Simulation summary

fragmentation of adsorbed WOF4 into adsorbed WF4 and one oxygen adatom on the Si-terminated (112) face of tetragonal WSi2 with silicon predeposited at an areal density of 14.5 atoms/nm², surface cell area 1.24 nm²; rev-vdW-DF2 (remark: this method missed its lab check on clean surfaces' barriers; the search may have missed a lower arrangement of the layer; only an estimate, as no saddle converged; the clean surface's value is doubtful); energy of the transition state less that on the clean surface, both relative to the gas: -1.04 eV
the reaction chd* → cyclo[CH2CHCHCHCHCH]* + H* on Rh(111) precovered with 3.0 CH2CHCH2 per nm², 1.01 nm² cell, chd: 1,3-cyclohexadiene; RPBE//rev-vdW-DF2 (remark: the barrier may be too high, as the path starts above the reactants' lowest state; the layer rearranges into a higher form than its reference, and a lower one may exist; the clean surface's value is doubtful); energy of the transition state less that on the clean surface, both relative to the gas: 2.29 eV
HCOOH* + F* → HCOO* + HF* on Mo(321) predosed to 10.8 F per nm², surface cell area 1.11 nm²; optB88-vdW//rev-vdW-DF2 (remark: the same calculation in rev-vdW-DF2 missed its lab check on clean surfaces' barriers; it binds differently on the clean surface); energy of the transition state less that on the clean surface, both relative to the gas: 2.36 eV
Ti(CH3)Cl3* → TiCl3* + CH3* on silicon-terminated C54-TiSi2(111) with 3.7 preadsorbed N(CH3)2/nm², surface cell area 1.36 nm²; r2SCAN+rVV10//rev-vdW-DF2 (remark: the same calculation in rev-vdW-DF2 missed its lab check on clean surfaces' barriers; the barrier may be far too high, as the path may not begin at the reactant's lowest pose; it binds differently on the clean surface); energy of the transition state less that on the clean surface, both relative to the gas: 0.94 eV
decomposition of SiHCl3* to SiCl3* + H* over Co/Si-terminated CoSi(100) in the presence of coadsorbed PF3 (4.3 nm⁻²), surface cell area 1.17 nm²; optB88-vdW//rev-vdW-DF2 (remark: the same calculation in rev-vdW-DF2 missed its lab check on clean surfaces' barriers; it binds differently on the clean surface; the clean surface's value is doubtful); energy of the transition state less that on the clean surface, both relative to the gas: 0.54 eV
reaction AlCl2F* → AlCl2* + F* on Al/Ir-terminated IrAl(110) precovered with 11.7 F per nm², surface cell area 1.02 nm²; r2SCAN+rVV10//rev-vdW-DF2 (remark: the same calculation in rev-vdW-DF2 missed its lab check on clean surfaces' barriers; the layer has a lower arrangement that the search missed; the surface itself rearranges; the layer rearranges into a higher form than its reference, and a lower one may exist; may include a further rebuilding of the surface; only an estimate, as no saddle converged; the clean surface's value is doubtful); energy of the transition state less that on the clean surface, both relative to the gas: 0.74 eV
the reaction Al(CH3)3* → Al(CH3)2* + CH3* on Al/Ni-terminated NiAl(110) precovered with 3.0 Me-amd per nm², 1.64 nm² cell, Me-amd: N,N'-dimethylacetamidinate; r2SCAN+rVV10//rev-vdW-DF2 (remark: the same calculation in rev-vdW-DF2 missed its lab check on clean surfaces' barriers; the saddle has no imaginary mode on a rigid slab; it binds differently on the clean surface; the clean surface's cell may differ in width); energy of the transition state less that on the clean surface, both relative to the gas: 1.27 eV
the reaction Mo(CH3NCH2)* → Mo* + CH3NCH2* on Si-terminated Mo3Si(110) precovered with 17.7 Si per nm², 1.35 nm² cell; optB88-vdW//rev-vdW-DF2 (remark: the same calculation in rev-vdW-DF2 missed its lab check on clean surfaces' barriers; the barrier may be too high, as the path starts above the reactants' lowest state; the search may have missed a lower arrangement of the layer; only an estimate, as no saddle converged); energy of the transition state less that on the clean surface, both relative to the gas: -0.11 eV